Simulation summary

[r2SCAN+rVV10] yttrium sulfide (R-3c): modulus of rigidity = 28 GPa, modulus of elasticity = 75 GPa
[r2SCAN meta-GGA] CoNb2B2 (P4/mbm): modulus of rigidity = 173 GPa, modulus of elasticity = 424 GPa
[r2SCAN+U+rVV10] Mn3Pb2Se3Br4 (C2/m): modulus of rigidity = 20 GPa, modulus of elasticity = 51 GPa
[r2SCAN+U] NiBiAg3O6 (C2): modulus of rigidity = 26 GPa, modulus of elasticity = 73 GPa